{"formula": "V7O5", "sg": "I4/mmm, #139", "xc": "r2SCAN meta-GGA", "ΔE_f [eV/atom]": -1.84}
{"formula": "LaSr2F7", "sg": "P3m1, #156", "xc": "HSE06 hybrid DFT", "average volume per atom [A^3/atom]": 15.0}
{"formula": "LiAl2B2", "sg": "R-3m", "xc": "r2SCAN meta-GGA", "calculated E_gap [eV]": 0.00}
{"formula": "Cs5I4Br", "sg": "P4/mmm, #123", "xc": "r²SCAN+rVV10", "calculated E_gap [eV]": 4.50}